First-principles data

r2SCAN meta-GGA gives potassium lanthanum zirconium oxide (KLaZr2O6) (Amm2) (remark: doubtful: it includes the strain energy of another functional's geometry) an E_f of -3.54 eV atom⁻¹.